{"formula": "clean Ir(111)", "case": "band of the Hf-Cl stretch of Cl bonded to Hf (2 modes per cell) at the reacting site after the step HfCl4 → HfCl3* + Cl*, 1.0 nm² cell", "xc": "r2SCAN+rVV10", "remark": "such values missed their lab check in r2SCAN+rVV10; the product may have lower forms", "intensity-weighted ⟨ν̃_harm⟩ [cm-1]": 363}
{"formula": "OH-terminated α-cristobalite SiO2(101) with 4.9 single Si-OH groups per nm²", "case": "band of the O-H stretch of OH bonded to Si (one mode per cell) at the reacting site after the step O-MoOCl3* + H2S → O-MoOCl2(SH)* + HCl (earlier: MoOCl4 binds at O-H and loses Cl as HCl), 1.6 nm² cell", "xc": "r2SCAN+rVV10", "remark": "such values missed their lab check in r2SCAN+rVV10; the product may have lower forms", "wave number (harmonic) [cm-1]": 3804, "anharmonic wavenumber ν̃_anh (Morse approximation) [cm-1]": 3617, "harmonic frequency ω of the deuterated analog (D for H) [cm-1]": 2770}